Calculated properties

| compound | space group | case | method | remark | result |
|---|---|---|---|---|---|
| gaseous ZrMeCl2 | - | name: dichloro(methyl)zirconium | binary-encounter-Bethe (BEB) theory on G0W0 levels//ωB97X-D3(BJ) | not checked against measurements | Maxwellian electron-impact ionization rate coefficient at T_e = 2 eV 5.7e-16 m³/s; Maxwellian electron-impact ionization rate coefficient at T_e = 3 eV 4.1e-15 m³/s; Maxwellian electron-impact ionization rate coefficient at T_e = 5 eV 2.4e-14 m³/s; Maxwellian electron-impact ionization rate coefficient at T_e = 10 eV 1.2e-13 m³/s |
| the aqueous cleavage of the Si-Ge bond of Si(GeH3)(OH)2-GeH3 (a cluster model of SiGe) by HF2⁻ | - | 1 further explicit water, etchant at 1 mol/L, associative path | PBE0-D3(BJ)/SMD//B3LYP-D4 | this method missed its lab check; with so few waters the barrier may be far off; ωB97M-V's barriers for Ge and SiGe are far above those from measured etch rates | ΔG‡(25 °C, largest rise from reactants or any earlier minimum) 51.6 kJ/mol; log10 of the Eyring rate constant per bond (s⁻¹) at 25 °C and 1 M etchant 3.8 |
| crystalline Ge(001) with a nitrided GeO2 overlayer | - | N atom (bonded to 3 Ge at 1.82 to 1.92 Å; 3.7 Å from the defect's centre; 0.9 Å into the amorphous GeO2 from the interface) at a Ge dangling bond (backed by three Ge) (charge -1; 0.5 Å into the Ge from the interface) in a stack | r2SCAN ΔSCF on HSE06 geometries | atoms' shifts narrowly missed their lab check; one small model of the interface | ΔE_B(N 1s) relative to the same atom in the defect-free system -0.34 eV |
| ZrSiO4 | I41/amd | Al on Si's site next to Al on Si's site, charge -1, spin 1/2, about Cs symmetry, nucleus: Al with 4 O at 1.70 to 1.81 Å, part of the defect, 1.81 Å from the atom with the most spin | r2SCAN on HSE06 geometries | this charge is never the stable one; the sign means little, as η is near 1 | e²qQ/h of ²⁷Al 11.6 MHz |
| wurtzite GaN | P63mc | Li on Ga's site next to P on N's site, charge -2, atom: Ga with 3 N at 1.96 Å and 1 P at 2.19 Å, 2.2 Å from the defect | r²SCAN | - | ground-state partial charge on gallium from Bader analysis 1.38 e; change in Ga Bader charge relative to the perfect crystal -0.23 e |
| gaseous ZnMe(NiPr2) | - | name: (diisopropylamido)(methyl)zinc | G0W0@ωB97X-D3(BJ)//ωB97X-D3(BJ) | not checked against measurements | negative of the energy of occupied level 20 relative to vacuum, counted from the highest, degenerate levels grouped 19.3 eV; negative of the energy of occupied level 21 relative to vacuum, counted from the highest, degenerate levels grouped 21.6 eV; negative of the energy of occupied level 22 relative to vacuum, counted from the highest, degenerate levels grouped 22.2 eV; negative of the energy of occupied level 23 relative to vacuum, counted from the highest, degenerate levels grouped 22.8 eV; negative of the energy of occupied level 24 relative to vacuum, counted from the highest, degenerate levels grouped 24.8 eV; negative of the energy of occupied level 25 relative to vacuum, counted from the highest, degenerate levels grouped 27.1 eV |
| water-induced Si–C bond rupture in a low-κ organosilicate modeled as a SiF3-CH3 cluster in aqueous solution | - | cluster-continuum, 1 added explicit waters, pure H2O, addition–elimination via an adduct | ωB97M-V/C-PCM//B3LYP-D4 | this method missed its lab check | log₁₀(k_TST/s⁻¹) per bond (pure H₂O, 25 °C) -17.3 |
| hafnium(IV) silicate | I41/amd, tetragonal | cobalt in an interstitial position (Co_i), using elemental reference phases for the atomic chemical potentials | r2SCAN with HSE06 band edges | a lower state may be missing; not checked against measurements | formation energy with the Fermi level at midgap 3.23 eV; stable charge state q at midgap E_F 1 e |
| pristine monoclinic HfO2(-111) | - | Cl atom (bonded to 2 Hf of the surface) of reacted PCl3 (split into Cl2P (on Hf and O) and Cl (on Hf)), at a coverage of 0.76/nm² | r2SCAN on r2SCAN+rVV10 geometries | other products may be lower | initial-state Bader charge of Cl (no core hole) -0.70 e; Bader charge on core-ionised Cl, counting the hole's positive charge 0.01 e; increase in the adsorbate's Bader electron population with the core hole (an overestimate of the charge transfer) 0.23 |
| the aqueous oxidation of the Ge-Si bond of Ge(OH)3-SiH3 (a cluster model of SiGe) by peracetic acid | - | 3 further explicit waters, etchant at 1 mol/L, multistep oxidation | LC-ωPBE-D3(BJ)/SMD//B3LYP-D4 | this method missed its lab check; ωB97M-V's barriers for Ge and SiGe are far above those from measured etch rates | ΔG‡(25 °C, largest rise from reactants or any earlier minimum) 77.4 kJ/mol; log10 of the Eyring rate constant per bond (s⁻¹) at 25 °C and 1 M etchant -0.8 |
| cubic diamond (carbon) | - | substitutional molybdenum (Mo_C), charge -1, spin 1/2, about D2d symmetry, nucleus: C with 4 C at 1.54 to 1.56 Å, 2.96 Å from the atom with the most spin, mean of 4 alike | DD-PBE0 on HSE06 geometries | - | ¹³C isotropic hyperfine parameter a_iso 2.00 MHz; anisotropic ¹³C HFC A_aniso (A∥ = A_iso + 2A_aniso) 0.75 MHz; Voronoi atomic spin population ρ 0.004 electrons |
| amorphous Si28B6P4O75 (BPSG, 3 B : 2 P : 14 Si) | - | reaction B-O + HBr → B-Br + H-O of one molecule with one B-O bond, attack on B in one BO3 unit, breaking a representative 1.38 Å bond to the O that bridges 1 B and 1 P at 142° | transition-state theory on r2SCAN+rVV10 | not checked against measurements; the glass is a bond-switching model; a higher saddle may lie on the way; no tunnelling or back reaction | common logarithm of the preexponential factor A in s⁻¹ (T = 900 °C, zero-point contribution included) 11.8 |
| β-Si3N4(0001) with 6.0 NH2/nm² and 6.0 NH/nm² | - | band of the bend of NH bonded to Hf and N (mixed with the twist of NH2 bonded to Hf and N; one mode per cell) at the reacting site after the step N-HfCl3* + N2H4 → N-HfCl2(NHNH2)* + HCl (earlier: HfCl4 binds at N-H and loses Cl as HCl), supercell cross-section 1.5 nm² | r2SCAN+rVV10 | the product may have lower forms | portion of the band attributable to the stated motion 68 % |
| Be and Ge co-doped wurtzite GaN (12.5% and 12.5% of cation sites, respectively) | - | cell and ions relaxed to zero stress, single Ga36Be6Ge6N48 SQS cell | PBEsol | not checked against measurements | c-axis longitudinal speed of sound under open-circuit conditions 8.05 km s⁻¹ |
| 4H-carborundum | P63mc, hexagonal | palladium incorporated on the carbon sublattice (Pd_C), 4H polytype, C(h) site, q = 0 | HSE06 (partly with r2SCAN force constants) + T-matrix | not checked against measurements; from a small supercell, whose images affect the defect strongly | ν_res, lowest resonant scattering frequency of phonons, sharp or broad, from phase shifts 3.4 THz |
| SiO2 on Si0.75Ge0.25(110) coherently strained to Si | - | Si dangling bond (backed by three Si, a centre of the Pb family) near the interface, 0.7 Å into the Si0.75Ge0.25 from interface 2, total charge 0, reaction: Si-H → H in one of that atom's back bonds | RPBE + transition-state theory with a kT/h prefactor | one path at one site in one model; the same calculation in HSE06 missed its lab check | common logarithm of the forward rate coefficient in s⁻¹, with zero-point correction, at 125 °C -10.3; common logarithm of the forward rate coefficient in s⁻¹, with zero-point correction, at 400 °C -0.6 |